First-principles data

| crystal | space group | theory | electron mass (along b) [m_e] | electron mass (at 8° from the normal to the bc plane) [m_e] | electron mass (at 8° from c) [m_e] |
|---|---|---|---|---|---|
| monoclinic C14H11NO4 | C2/c | r²SCAN+rVV10 | 1.9 | 2.2 | 5.2 |